Calculated properties

## GaSb/In$_{0.0625}$Al$_{0.9375}$As$_{0.3125}$Sb$_{0.6875}$ heterostructure grown on GaSb(001)
HSE06 + spin-orbit coupling results
conduction-band offset (second layer minus the first layer): 0.300 eV
valence-band offset (first layer minus the second layer): 0.521 eV
calculated energy gap of the first layer: 0.589 eV
calculated energy gap of the second layer: 1.411 eV

## β-Al$_{1.25}$In$_{0.25}$Ga$_{0.5}$O$_{3}$/β-Al$_{0.5}$Ga$_{1.5}$O$_{3}$ heterostructure grown on β-Ga$_{2}$O$_{3}$(001)
a dielectric-dependent hybrid + spin-orbit coupling results
conduction-band offset (second layer minus the first layer): -0.285 eV
calculated energy gap of the first layer: 5.923 eV
calculated energy gap of the second layer: 5.391 eV

## BiGa$_{0.5}$Sc$_{0.5}$O$_{3}$/BaSnO$_{3}$ heterostructure grown on Sr$_{0.5}$Pb$_{0.5}$SnO$_{3}$(001)
a dielectric-dependent hybrid + spin-orbit coupling results
remark: this method failed a lab check: barrier for electrons
conduction-band offset (second layer minus the first layer): -1.079 eV

## GaAs/Al$_{0.5625}$Ga$_{0.4375}$As$_{0.625}$P$_{0.375}$ heterostructure grown on GaAs(001)
HSE06 + spin-orbit coupling results
conduction-band offset (second layer minus the first layer): 0.141 eV
valence-band offset (first layer minus the second layer): 0.448 eV
calculated energy gap of the first layer: 1.304 eV
calculated energy gap of the second layer: 1.893 eV

## AgTaO3/KNbO3 on KNbO3(001)
a dielectric-dependent hybrid + spin-orbit coupling results
remark: this method failed a lab check: barrier for electrons
conduction-band offset (second layer minus the first layer): -0.818 eV

## In$_{0.4375}$Al$_{0.375}$Ga$_{0.1875}$As$_{0.875}$Sb$_{0.125}$/GaSb heterostructure grown on GaSb(110)
HSE06 + spin-orbit coupling results
conduction-band offset (second layer minus the first layer): 0.667 eV
valence-band offset (first layer minus the second layer): -0.534 eV
calculated energy gap of the first layer: 0.461 eV
calculated energy gap of the second layer: 0.593 eV

## Si/Si0.8125Ge0.1875 on Si0.75Ge0.25(001)
HSE06 + spin-orbit coupling results
conduction-band offset (second layer minus the first layer): 0.144 eV
valence-band offset (first layer minus the second layer): -0.098 eV
calculated energy gap of the first layer: 0.961 eV
calculated energy gap of the second layer: 1.007 eV

## In$_{0.5625}$Al$_{0.4375}$As/AlAs$_{0.5}$Sb$_{0.5}$ heterostructure grown on In$_{0.5625}$Al$_{0.4375}$As(001)
HSE06 + spin-orbit coupling results
conduction-band offset (second layer minus the first layer): 0.480 eV
valence-band offset (first layer minus the second layer): -0.200 eV
calculated energy gap of the first layer: 1.286 eV
calculated energy gap of the second layer: 1.566 eV

## LaScO$_{3}$/PbSnO$_{3}$ heterostructure grown on PrScO$_{3}$(001)
a dielectric-dependent hybrid + spin-orbit coupling results
remark: this method failed a lab check: barrier for electrons
conduction-band offset (second layer minus the first layer): -2.479 eV

## Hg0.3125Cd0.25Mg0.4375S/Zn0.5Mg0.5Se on GaAs(001)
HSE06 + spin-orbit coupling results
conduction-band offset (second layer minus the first layer): 1.001 eV
valence-band offset (first layer minus the second layer): -0.317 eV
calculated energy gap of the first layer: 2.183 eV
calculated energy gap of the second layer: 2.867 eV

## GaAs$_{0.3125}$Sb$_{0.6875}$/In$_{0.875}$Al$_{0.125}$As heterostructure grown on InP(001)
HSE06 + spin-orbit coupling results
conduction-band offset (second layer minus the first layer): -0.580 eV
valence-band offset (first layer minus the second layer): 0.528 eV
calculated energy gap of the first layer: 0.652 eV
calculated energy gap of the second layer: 0.600 eV

## BiAlO$_{3}$/LaAlO$_{3}$ heterostructure grown on LaAlO$_{3}$(001)
a dielectric-dependent hybrid + spin-orbit coupling results
remark: this method failed a lab check: barrier for electrons
conduction-band offset (second layer minus the first layer): 1.765 eV

## Zn$_{0.0625}$Cd$_{0.9375}$S$_{0.125}$Te$_{0.875}$/CdTe heterostructure grown on CdTe(001)
HSE06 + spin-orbit coupling results
conduction-band offset (second layer minus the first layer): 0.166 eV
valence-band offset (first layer minus the second layer): -0.002 eV
calculated energy gap of the first layer: 1.103 eV
calculated energy gap of the second layer: 1.266 eV

## InAs$_{0.5}$P$_{0.5}$/In$_{0.625}$Ga$_{0.375}$As heterostructure grown on InP(001)
HSE06 + spin-orbit coupling results
conduction-band offset (second layer minus the first layer): -0.142 eV
valence-band offset (first layer minus the second layer): -0.156 eV
calculated energy gap of the first layer: 0.834 eV
calculated energy gap of the second layer: 0.536 eV

## GaSb/Zn$_{0.875}$Mg$_{0.125}$Te heterostructure grown on InAs(110)
HSE06 + spin-orbit coupling results
remark: this method failed a lab check: barrier for electrons
conduction-band offset (second layer minus the first layer): 0.538 eV

## InAs/In$_{0.3125}$Ga$_{0.6875}$Sb heterostructure grown on AlAs$_{0.0625}$Sb$_{0.9375}$(110)
HSE06 + spin-orbit coupling results
conduction-band offset (second layer minus the first layer): 0.857 eV
valence-band offset (first layer minus the second layer): -0.668 eV
calculated energy gap of the first layer: 0.204 eV
calculated energy gap of the second layer: 0.394 eV

## Si$_{0.46875}$Ge$_{0.53125}$/Ge heterostructure grown on Si(001)
HSE06 + spin-orbit coupling results
conduction-band offset (second layer minus the first layer): 0.202 eV
valence-band offset (first layer minus the second layer): -0.505 eV
calculated energy gap of the first layer: 0.758 eV
calculated energy gap of the second layer: 0.455 eV

## Zn0.0625Cd0.9375S/Hg0.375Mg0.625S on InP(001)
HSE06 + spin-orbit coupling results
conduction-band offset (second layer minus the first layer): 0.110 eV
valence-band offset (first layer minus the second layer): 0.061 eV
calculated energy gap of the first layer: 2.104 eV
calculated energy gap of the second layer: 2.276 eV

## In$_{0.5}$Ga$_{0.5}$As/AlAs$_{0.625}$Sb$_{0.375}$ heterostructure grown on InP(001)
HSE06 + spin-orbit coupling results
conduction-band offset (second layer minus the first layer): 0.775 eV
valence-band offset (first layer minus the second layer): 0.096 eV
calculated energy gap of the first layer: 0.652 eV
calculated energy gap of the second layer: 1.523 eV

## GaSb/In$_{0.375}$Al$_{0.4375}$Ga$_{0.1875}$Sb heterostructure grown on GaSb(001)
HSE06 + spin-orbit coupling results
conduction-band offset (second layer minus the first layer): 0.308 eV
valence-band offset (first layer minus the second layer): 0.071 eV
calculated energy gap of the first layer: 0.589 eV
calculated energy gap of the second layer: 0.969 eV

## Ge/Zn$_{0.4375}$Cd$_{0.5625}$S heterostructure grown on Ge(110)
HSE06 + spin-orbit coupling results
remark: this method failed a lab check: barrier for electrons
conduction-band offset (second layer minus the first layer): -0.266 eV

## Y$_{0.5}$Bi$_{0.5}$InO$_{3}$/LaScO$_{3}$ heterostructure grown on LaScO$_{3}$(001)
a dielectric-dependent hybrid + spin-orbit coupling results
remark: this method failed a lab check: barrier for electrons
conduction-band offset (second layer minus the first layer): 1.318 eV

## Ge/AlAs$_{0.9375}$P$_{0.0625}$ heterostructure grown on Ge(110)
HSE06 + spin-orbit coupling results
remark: this method failed a lab check: barrier for electrons
conduction-band offset (second layer minus the first layer): -0.025 eV

## Al0.75Ga0.25P/GaAs0.1875P0.8125 on GaAs0.1875P0.8125(001)
HSE06 + spin-orbit coupling results
conduction-band offset (second layer minus the first layer): 0.479 eV
valence-band offset (first layer minus the second layer): -0.566 eV
calculated energy gap of the first layer: 2.207 eV
calculated energy gap of the second layer: 2.120 eV

## In0.3125Al0.6875As0.25Sb0.75/AlSb on AlSb(001)
HSE06 + spin-orbit coupling results
conduction-band offset (second layer minus the first layer): 0.220 eV
valence-band offset (first layer minus the second layer): 0.063 eV
calculated energy gap of the first layer: 1.260 eV
calculated energy gap of the second layer: 1.543 eV

## SrGeO$_{3}$/SrSn$_{0.75}$Ti$_{0.25}$O$_{3}$ heterostructure grown on SrTiO$_{3}$(001)
a dielectric-dependent hybrid + spin-orbit coupling results
remark: this method failed a lab check: barrier for electrons
conduction-band offset (second layer minus the first layer): 2.695 eV

## In$_{0.875}$Ga$_{0.125}$As/InAs$_{0.0625}$P$_{0.9375}$ heterostructure grown on InP(001)
HSE06 + spin-orbit coupling results
conduction-band offset (second layer minus the first layer): 0.432 eV
valence-band offset (first layer minus the second layer): 0.508 eV
calculated energy gap of the first layer: 0.369 eV
calculated energy gap of the second layer: 1.309 eV

## GaAs$_{0.1875}$Sb$_{0.8125}$/In$_{0.8125}$Al$_{0.1875}$As$_{0.875}$Sb$_{0.125}$ heterostructure grown on AlAs$_{0.375}$Sb$_{0.625}$(001)
HSE06 + spin-orbit coupling results
conduction-band offset (second layer minus the first layer): -0.546 eV
valence-band offset (first layer minus the second layer): 0.492 eV
calculated energy gap of the first layer: 0.578 eV
calculated energy gap of the second layer: 0.524 eV

## AlAs$_{0.4375}$Sb$_{0.5625}$/GaAs$_{0.1875}$Sb$_{0.8125}$ heterostructure grown on AlP$_{0.3125}$Sb$_{0.6875}$(110)
HSE06 + spin-orbit coupling results
conduction-band offset (second layer minus the first layer): -0.202 eV
valence-band offset (first layer minus the second layer): -0.704 eV
calculated energy gap of the first layer: 1.522 eV
calculated energy gap of the second layer: 0.617 eV

## ZnS$_{0.1875}$Te$_{0.8125}$/Zn$_{0.5625}$Cd$_{0.4375}$Te heterostructure grown on GaSb(001)
HSE06 + spin-orbit coupling results
conduction-band offset (second layer minus the first layer): -0.056 eV
valence-band offset (first layer minus the second layer): -0.122 eV
calculated energy gap of the first layer: 1.760 eV
calculated energy gap of the second layer: 1.581 eV

## GaN/In$_{0.1875}$Al$_{0.8125}$N heterostructure grown on ZnO(0001)
HSE06 + spin-orbit coupling results
conduction-band offset (second layer minus the first layer): 0.387 eV
calculated energy gap of the first layer: 3.036 eV
calculated energy gap of the second layer: 3.665 eV

## SrHfO3/Ba0.5Pb0.5SnO3 on LaInO3(001)
a dielectric-dependent hybrid + spin-orbit coupling results
remark: this method failed a lab check: barrier for electrons
conduction-band offset (second layer minus the first layer): -3.107 eV